| Crystal | Symmetry | System | Method | Substitution energy [eV] |
|---|---|---|---|---|
| CrCu7 | #225 | substitutional vanadium impurity at the Cr site, 1 in 4 | DFT (r2SCAN) | 0.13 |